Calculated properties

Formula & Symmetry & Case & Method & Remark & Result \\
\hline
substitutional La_Ti in the TiN(001)-electrode/a-HfO$_2$/TiN(001)-electrode stack & - & 0.7 Å from the electrode's outer plane at interface 1, at a site bonded to 5 N + 1 O, 8.6×10¹³ per cm² & PBEsol & one site in one model; only its sign was checked against measurements & electron Schottky barrier shift (positive if the effective work function rises) -0.05 eV \\
H interstitial in amorphous Ga-Zn-O (Ga:Zn = 1:2) & - & mean over samples & DD-PBE0 + transition-state theory with r²SCAN prefactors & a learned potential made the glass; the activation energy is too high, to judge by measurements & log10 defect diffusivity (cm²/s), 100 °C, E$_F$ at conduction band minimum, trapping at q = -1 -23.8; log10 defect diffusivity (cm²/s), 200 °C, E$_F$ at conduction band minimum, trapping at q = -1 -19.0; log10 defect diffusivity (cm²/s), 300 °C, E$_F$ at conduction band minimum, trapping at q = -1 -15.9 \\
abstraction reaction Pt(CH$_3$)$_2$(CO)$_2$ + NH$_2$ → Pt(CH$_2$)(CH$_3$)(CO)$_2$ + NH$_3$ in the gas phase & - & - & ωB97M-V//ωB97X-D3(BJ) & - & Eckart tunnelling correction κ for the highest-energy TS at 100 °C 7.2; Eckart tunnelling correction κ for the highest-energy TS at 200 °C 3.4; Eckart tunnelling correction κ for the highest-energy TS at 300 °C 2.3; Eckart tunnelling correction κ for the highest-energy TS at 400 °C 1.8 \\
Fe-doped wurtzite AlN with Fe on 8.33% of cation sites & - & stress-free, one quasi-random Al44Fe4N48 cell & r²SCAN+rVV10 & - & ε$_⊥$(0) relative to c at fixed strain 8.26; static k value along c at fixed strain 9.77 \\
β-Si$_3$N$_4$(0001) surface terminated with 6.0 NH$_2$ and 6.0 NH per nm² & - & band of the N-H stretch of hydrogen-bonded NH2 bonded to Si (the higher in wavenumber of 2 such; one mode per cell) at the reacting site before the step N-H* + N-Hf(NH2)3* → (N)2Hf(NH2)2* + NH3 (earlier: HfCl4 binds at N-H and loses Cl as HCl, then NH3 replaces the grafted group's Cl with NH2, releasing HCl (three times)), 1.5 nm² cell & r²SCAN+rVV10 & such values missed their lab check in r2SCAN+rVV10 & ω$_{harm}$ 3338 cm^-1; harmonic band position after H → D exchange 2426 cm^-1 \\
Si$_{0.5}$Ge$_{0.5}$(100) dimer row with OH on Si and H on Ge in every dimer, alternating side to side & - & band of the Ge-H stretch of GeH bonded to three Si (one mode per cell) at the reacting site after the step O-H* + SiMe3(NMe2) → O-SiMe3* + HNMe2, 1.2 nm² cell & r²SCAN+rVV10 & not checked against measurements; one random arrangement of the alloy; the product may have lower forms & infrared intensity per cell for polarization perpendicular to the surface 23 km/mol \\
a single Na adatom on diamond(111), with one H on each top C atom & - & - & r²SCAN+rVV10 & - & closest H separation at the energetically most favourable adsorption site 3.36 Å; elevation above the unadsorbed surface's outermost atom at the energetically lowest site 3.03 Å; Bader charge at the preferred adsorption site 0.10 e; Hirshfeld spin moment (absolute value) of the adsorbed atom at its global-minimum adsorption site 0.83 Bohr magnetons \\
initially clean Si(100)-p(2×2) (asymmetric dimers) with 10.2 Cl/nm² added & - & recoil ejection of Si from the surface, kick along the outward normal to the Si atom and not to its ligands, which has 1 Si-Si and 3 Si-Cl bonds to the surface or its ligands and lies 1.03 Å below the highest atom, 1.18 nm² cell at 0 K & RPBE on r²SCAN geometries & the same calculation in r2SCAN missed its lab check on differences between elements' cohesive energies & energy cost of removing a neutral silicon atom with all atomic positions fixed 11.66 eV \\
gallium nitride (GaN) & - & substitutional Li on the Ga site neighboring substitutional Si on the Ga site, charge +1, spin 1, about C1 symmetry, nucleus: Ga with 4 N at 1.92 to 1.95 Å, 1.95 Å from the atom with the most spin & r²SCAN on HSE06 geometries & the isotropic part lacks core polarization; in a test radical the isotropic part was over 25% off the all-electron value & Fermi contact term for ⁶⁹Ga -51.8 MHz; dipolar hyperfine coupling T(⁶⁹Ga) (A∥ = A$_{iso}$ + 2T) 0.99 MHz \\
bulk diffusion of Re in fcc Rh & - & - & PBEsol & the same calculation in r2SCAN missed its lab check; not relaxed in its magnetic state & activation energy for diffusion (including any defect formation energy) 4.83 eV \\
Mo$_3$Al & Pm$\bar{3}$n & substitutional Mg on the Al site & RPBE on r²SCAN geometries & not checked against measurements & dissolution energy of Mg with elemental bulk Mg and Al as reference states 1.83 eV \\
single N atom on suspended single-layer h-BN containing a double vacancy & - & - & r²SCAN+rVV10 & not checked against measurements; roughly relaxed, and needn't be a minimum or a saddle & energy relative to the gas-phase atom at the neck of the widest pore -5.26 eV \\